* BaIrGe (#129): DFT (PBEsol) (remark: without LO-TO splitting) top zone-centre optical mode 239 cm-1
* Ta3VW4 (#123): DFT (PBEsol) (remark: without LO-TO splitting) top zone-centre optical mode 300 cm-1
* Ag2SiTe3 (#44): DFT (PBEsol) (remark: without LO-TO splitting) top zone-centre optical mode 348 cm-1
* Zn5S2SeTe2 (#160): Stillinger-Weber (force field) (remark: without LO-TO splitting) top zone-centre optical mode 440 cm-1
* Rb4NiO4 (#12): MACE-MPA-0 (machine-learned potential) (remark: without LO-TO splitting) top zone-centre optical mode 510 cm-1
* W2MoSiC4 (#156): SevenNet-l3i5 (machine-learned potential) (remark: without LO-TO splitting) top zone-centre optical mode 872 cm-1
* BaCaIrGa (R3m): PET-OMat-S (machine-learned potential) (remark: without LO-TO splitting) top zone-centre optical mode 209 cm-1
* LaFAt2 (#160): PET-MAD-S 1.6+D3(BJ) (machine-learned potential) (remark: without LO-TO splitting) top zone-centre optical mode 241 cm-1
* TaWMo2 (#123): EAM (force field) (remark: without LO-TO splitting) top zone-centre optical mode 237 cm-1
* LuScO3 (#194): DFT (PBEsol) (remark: without LO-TO splitting) top zone-centre optical mode 677 cm-1
* Au2Ag2SnBi (#107): DFT (PBEsol) (remark: without LO-TO splitting) top zone-centre optical mode 145 cm-1
* ordered InAs0.2Sb0.8 (#166): PET-OMAD-S (machine-learned potential) (remark: without LO-TO splitting) top zone-centre optical mode 117 cm-1
* K4NaAt5 (R-3m): DFT (PBEsol) (remark: without LO-TO splitting) top zone-centre optical mode 137 cm-1
* ScCuSnS3 (#36): MACE-MPA-0 (machine-learned potential) (remark: without LO-TO splitting) top zone-centre optical mode 285 cm-1
* TiMoC (#109): PET-OMat-S (machine-learned potential) (remark: without LO-TO splitting) top zone-centre optical mode 671 cm-1
* Pb3CdSeTe3 (#8): DFT (PBEsol) (remark: without LO-TO splitting) top zone-centre optical mode 124 cm-1
* Cd4AsSe2I (#121): DFT (PBEsol) (remark: without LO-TO splitting) top zone-centre optical mode 238 cm-1
* Zr2VN3 (Immm): MACE-MPA-0 (machine-learned potential) (remark: without LO-TO splitting) top zone-centre optical mode 526 cm-1
* Ag2Cu5 (R-3m): EAM (force field) (remark: without LO-TO splitting) top zone-centre optical mode 258 cm-1
* TiCoAl4 (#38): EAM (force field) (remark: without LO-TO splitting) top zone-centre optical mode 309 cm-1
* ScMnSi (#129): MACE-MPA-0 (machine-learned potential) (remark: without LO-TO splitting) top zone-centre optical mode 351 cm-1
* Ti5TaCo6 (Cmmm): MACE-MPA-0 (machine-learned potential) (remark: without LO-TO splitting) top zone-centre optical mode 297 cm-1
* Y2Cu6Al (#164): PET-OMat-S (machine-learned potential) (remark: without LO-TO splitting) top zone-centre optical mode 298 cm-1
* Cu2MoCl6 (#146): rVV10 (remark: without LO-TO splitting) top zone-centre optical mode 307 cm-1